crystal; space group; theory; V/N [Å³ per atom]
Sc3RhNi2; P4/mmm; r2SCAN; 15.9
FeCoPtNi; I-4m2; PBEsol; 11.9
RhAuGa3; C2/m; r2SCAN+D3(BJ); 16.5
SrTiB4; Cmmm; r2SCAN; 10.9